DFT results

## CaHfPt2As2 (space group P6_3/mmc, No. 194)
r2SCAN with the coupling to phonons results
electronic heat capacity coefficient γ_el (r2SCAN functional): 7.52 mJ/(mol K²)

## epsilon-Au3In
r2SCAN with the coupling to phonons results
electronic heat capacity coefficient γ_el (r2SCAN functional): 4.36 mJ/(mol K²)

## LiPdH (space group P4/mmm, No. 123)
r2SCAN with the coupling to phonons results
electronic heat capacity coefficient γ_el (r2SCAN functional): 1.38 mJ/(mol K²)

## Hf3Zr3RhIn2 (space group P-62m, No. 189)
r2SCAN with the coupling to phonons results
electronic heat capacity coefficient γ_el (r2SCAN functional): 44.65 mJ/(mol K²)

## Y5GaAl2Si7 (space group P-6m2, No. 187)
r2SCAN with the coupling to phonons results
electronic heat capacity coefficient γ_el (r2SCAN functional): 24.41 mJ/(mol K²)

## ThAl2Ge2 (space group P-3m1, No. 164)
r2SCAN with the coupling to phonons results
electronic heat capacity coefficient γ_el (r2SCAN functional): 8.44 mJ/(mol K²)

## Li5MgSi2 (space group P-4m2, No. 115)
r2SCAN with the coupling to phonons results
electronic heat capacity coefficient γ_el (r2SCAN functional): 6.05 mJ/(mol K²)

## AgCdAl8 (space group P3m1, No. 156)
r2SCAN with the coupling to phonons results
electronic heat capacity coefficient γ_el (r2SCAN functional): 10.93 mJ/(mol K²)

## Sr2Ir5B4 (space group Fmmm, No. 69)
r2SCAN with the coupling to phonons results
electronic heat capacity coefficient γ_el (r2SCAN functional): 19.59 mJ/(mol K²)

## Nb2GeB2 (space group P6_3/mmc, No. 194)
r2SCAN with the coupling to phonons results
electronic heat capacity coefficient γ_el (r2SCAN functional): 5.42 mJ/(mol K²)

## Sn4P3S (space group Pm-3m, No. 221)
r2SCAN with the coupling to phonons results
electronic heat capacity coefficient γ_el (r2SCAN functional): 12.23 mJ/(mol K²)

## Pt2HgBi (space group P-6m2, No. 187)
r2SCAN with the coupling to phonons results
electronic heat capacity coefficient γ_el (r2SCAN functional): 5.22 mJ/(mol K²)

## ThAu2Pb (space group Fm-3m, No. 225)
r2SCAN with the coupling to phonons results
electronic heat capacity coefficient γ_el (r2SCAN functional): 4.35 mJ/(mol K²)

## LaAg2Si2 (space group I4/mmm, No. 139)
r2SCAN with the coupling to phonons results
electronic heat capacity coefficient γ_el (r2SCAN functional): 3.76 mJ/(mol K²)

## Ti2InC MAX phase
r2SCAN with the coupling to phonons results
electronic heat capacity coefficient γ_el (r2SCAN functional): 2.97 mJ/(mol K²)

## L12 YAl3 (space group Pm-3m)
r2SCAN with the coupling to phonons results
electronic heat capacity coefficient γ_el (r2SCAN functional): 3.16 mJ/(mol K²)

## Mg2IrH2 (space group Cmcm, No. 63)
r2SCAN with the coupling to phonons results
electronic heat capacity coefficient γ_el (r2SCAN functional): 1.97 mJ/(mol K²)

## Pd2AgH2 (space group P3m1, No. 156)
r2SCAN with the coupling to phonons results
electronic heat capacity coefficient γ_el (r2SCAN functional): 4.14 mJ/(mol K²)

## NbGa3 (space group I4/mmm)
r2SCAN with the coupling to phonons results
electronic heat capacity coefficient γ_el (r2SCAN functional): 1.66 mJ/(mol K²)

## Ti5Ge3 (space group P63/mcm)
r2SCAN with the coupling to phonons results
electronic heat capacity coefficient γ_el (r2SCAN functional): 11.63 mJ/(mol K²)

## Ca3AgAl5 (space group P-3m1, No. 164)
r2SCAN with the coupling to phonons results
electronic heat capacity coefficient γ_el (r2SCAN functional): 12.98 mJ/(mol K²)

## LaSiH (space group Cmcm, No. 63)
r2SCAN with the coupling to phonons results
electronic heat capacity coefficient γ_el (r2SCAN functional): 1.40 mJ/(mol K²)

## LaRu2CP (space group Cmcm, No. 63)
r2SCAN with the coupling to phonons results
electronic heat capacity coefficient γ_el (r2SCAN functional): 4.89 mJ/(mol K²)

## ThPd2Ge2 (space group P4/nmm, No. 129)
r2SCAN with the coupling to phonons results
electronic heat capacity coefficient γ_el (r2SCAN functional): 6.18 mJ/(mol K²)